DFT results

According to DFT (r2SCAN), brittle cleavage parallel to the (111) crystallographic plane of AlP (F-43m) (remark: this method missed its lab check; may depend on the slab's thickness; leaves out plastic flow and lattice trapping) has a lowest mode-I Griffith critical stress intensity K<sub>G</sub> among all crack-front directions of 0.59 MPa m^0.5 and an ideally brittle (Griffith) mode I toughness, maximised over crack front orientation of 0.60 MPa m^0.5.